First-principles data

Calculations on Tl2CuCdScTe4 [C2/m] with Boltzmann equation in r2SCAN yield a κl,avg (300 K, phonon BTE, r2SCAN) of 0.31 W/m-K, a 300 K lattice thermal conductivity (LTC) in the lowest-κ direction from r2SCAN Boltzmann transport calculations of 0.17 W/m-K, a ratio of largest to smallest principal lattice thermal conductivity at 300 K from the phonon Boltzmann equation at the r²SCAN level of 2.93, an average frequency-normalised phonon linewidth at 300 K (Boltzmann transport, r2SCAN) of 6.54 % and a coherence fraction κC/(κP + κC) at 300 K from r2SCAN BTE calculations of 36.51 %.
With Boltzmann equation in r2SCAN, we obtain for BaLa2ZnO5 [#140] (temperature: 300) a κl,avg (300 K, phonon BTE, r2SCAN) of 2.57 W/m-K, a 300 K lattice thermal conductivity (LTC) in the lowest-κ direction from r2SCAN Boltzmann transport calculations of 2.44 W/m-K, a ratio of largest to smallest principal lattice thermal conductivity at 300 K from the phonon Boltzmann equation at the r²SCAN level of 1.16, a r2SCAN average phonon linewidth-to-frequency ratio at 300 K of 3.5 % and a coherence fraction κC/(κP + κC) at 300 K from r2SCAN BTE calculations of 18.17 %.